Simulation summary

Within harmonic transition-state theory on RPBE//rev-vdW-DF2, the reaction Mo(N(CH3)2)2* + H* → Mo(N(CH3)2)* + HN(CH3)2* on Mo(111) is found to have a log10 k_b (s⁻¹ per site, unit coverages) at 300 °C of 6.6. Within harmonic transition-state theory on RPBE//rev-vdW-DF2, dissociation of adsorbed SiCl3I into SiCl2I* and Cl* on Si-terminated CoSi2(111) is found to have a log10 k_b (s⁻¹ per site, unit coverages) at 300 °C of -1.8 and a log10 of the fraction of gas-phase collisions with the surface that lead to reaction at 300 °C of -17.9. the reaction SiH2OH* → SiH2* + OH* on Ru(0001) was studied in harmonic transition-state theory on optB88-vdW//rev-vdW-DF2 (remark: the same calculation in rev-vdW-DF2 missed its lab check on barriers; the barrier may be far too high, as the path may not begin at the reactant's lowest pose), where its log10 k_b (s⁻¹ per site, unit coverages) at 300 °C equals 8.6. the reaction Rh(CO)* → Rh* + CO* on Rh(111) precovered with 9.9 AlCl per nm² (1.01 nm² cell) was studied in harmonic transition-state theory on r²SCAN+rVV10//rev-vdW-DF2 (remark: the same calculation in rev-vdW-DF2 missed its lab check on clean surfaces' barriers; the layer rearranges into a higher form than its reference, and a lower one may exist; an adsorbed state may be short-lived; the slab's lower magnetic state isn't used), where its log10 k_b (s⁻¹ per site, unit coverages) at 300 °C equals 6.3. the reaction chain-C6* → CCCCC* + C* on Al/Sc-terminated Al3Sc(111) (chain-C6: a chain of bare carbon atoms) was studied in harmonic transition-state theory on rev-vdW-DF2 (remark: this method missed its lab check on barriers; an adsorbed atom has sunk below the surface; the surface itself rearranges), where its log10 k_b (s⁻¹ per site, unit coverages) at 300 °C equals -3.3. Within harmonic transition-state theory on optB88-vdW//rev-vdW-DF2, the reaction chain-C6* → CCCCC* + C* on Co/Si-terminated CoSi(100) (chain-C6: a chain of bare carbon atoms) (remark: the same calculation in rev-vdW-DF2 missed its lab check on barriers; the surface itself rearranges; the barrier may be far too high, as the path may not begin at the reactant's lowest pose) is found to have a log10 k_b (s⁻¹ per site, unit coverages) at 300 °C of 8.2. Within harmonic transition-state theory on r²SCAN+rVV10//rev-vdW-DF2, the conversion of adsorbed Al(C2H5)2 and adsorbed CoCl2 into adsorbed Al(C2H5)2Cl and adsorbed CoCl on Al/Co-terminated CoAl(110) (remark: the same calculation in rev-vdW-DF2 missed its lab check on barriers; the energy of spin polarization is rev-vdW-DF2's; the program warned about an electronic state; the saddle has no imaginary mode on a rigid slab; close to its periodic image, so may depend on the cell's size; may be too high, as its change with spin is borrowed; the saddle is only one stage's, and another may be higher; the barrier may be too low, as DFT didn't follow the whole path; DFT didn't follow the whole path; the slab's lower magnetic state isn't used) is found to have a log10 k_b (s⁻¹ per site, unit coverages) at 300 °C of 5.1. Within harmonic transition-state theory on r²SCAN+rVV10//rev-vdW-DF2, NH3(a) + O(a) → NH2(a) + OH(a) on RuAl(100) (Al-terminated) (remark: the same calculation in rev-vdW-DF2 missed its lab check on barriers) is found to have a log10 k_b (s⁻¹ per site, unit coverages) at 300 °C of 10.1.